Crystal	Symmetry	System	Functional	Result
Co3TiO8	P21/c	double counting: fixed, bands: r2scan, kelvin: 600	r²SCAN+DMFT at 600 K with a fixed double counting	resistivity change with the assumed scattering rate scaled by 0.1 25 %; paramagnetic DMFT electronic thermal conductivity at 600 K 3.0 W/m-K
Ba3PbNiCrRe2O12	R3m	double counting: following, bands: r2scan, kelvin: 600	r²SCAN+DMFT at 600 K	resistivity change with the assumed scattering rate scaled by 0.1 56 %
K5Fe8S10	I4/m	double counting: fixed, bands: r2scan, kelvin: 600	r²SCAN+DMFT at 600 K with a fixed double counting	resistivity change with the assumed scattering rate scaled by 0.1 0.00 %; DMFT-calculated S²/ρ in the PM phase at 600 K 0.3 μW/(cm K²); paramagnetic DMFT electronic thermal conductivity at 600 K 1.9 W/m-K
K3Na4Mn12Ga4As12Te4	P-3m1	double counting: fixed, bands: r2scan, kelvin: 600	r²SCAN+DMFT at 600 K with a fixed double counting	resistivity change with the assumed scattering rate scaled by 0.1 12 %; DMFT-calculated S²/ρ in the PM phase at 600 K 4.2 μW/(cm K²); paramagnetic DMFT electronic thermal conductivity at 600 K 0.5 W/m-K
MnFe2	Fd-3m	j: 0.6, double counting: fixed, bands: r2scan, kelvin: 600	r²SCAN+DMFT at 600 K with J = 0.6 eV and a fixed double counting	resistivity change with the assumed scattering rate scaled by 0.1 9 %; DMFT-calculated S²/ρ in the PM phase at 600 K 1.6 μW/(cm K²); paramagnetic DMFT electronic thermal conductivity at 600 K 17.3 W/m-K
full-Heusler Ru2MnGe	-	double counting: fixed, bands: r2scan, kelvin: 600	r²SCAN+DMFT at 600 K with a fixed double counting	resistivity change with the assumed scattering rate scaled by 0.1 7 %; DMFT-calculated S²/ρ in the PM phase at 600 K 1.3 μW/(cm K²); paramagnetic DMFT electronic thermal conductivity at 600 K 8.8 W/m-K
ordered Mn2Ga0.5Al2.5	C2/m	-	r²SCAN+DMFT at 600 K with a fixed double counting	resistivity change with the assumed scattering rate scaled by 0.1 5 %; DMFT-calculated S²/ρ in the PM phase at 600 K 0.1 μW/(cm K²); paramagnetic DMFT electronic thermal conductivity at 600 K 7.4 W/m-K
Fe3CoGe4	R3	double counting: fixed, bands: r2scan, kelvin: 600	r²SCAN+DMFT at 600 K with a fixed double counting	resistivity change with the assumed scattering rate scaled by 0.1 8 %; paramagnetic DMFT electronic thermal conductivity at 600 K 4.5 W/m-K
CoGa	P-31m	-	r²SCAN+DMFT at 600 K with a fixed double counting	resistivity change with the assumed scattering rate scaled by 0.1 36 %; paramagnetic DMFT electronic thermal conductivity at 600 K 14.9 W/m-K
TlNi4O8	I4/m	double counting: following, bands: r2scan, kelvin: 600	r²SCAN+DMFT at 600 K	resistivity change with the assumed scattering rate scaled by 0.1 56 %
CrFe3Si4	P21	-	r²SCAN+DMFT at 600 K with a fixed double counting	resistivity change with the assumed scattering rate scaled by 0.1 33 %; paramagnetic DMFT electronic thermal conductivity at 600 K 5.2 W/m-K
Co2Ni3As2	Ibam	-	r²SCAN+DMFT at 600 K with a fixed double counting	resistivity change with the assumed scattering rate scaled by 0.1 78 %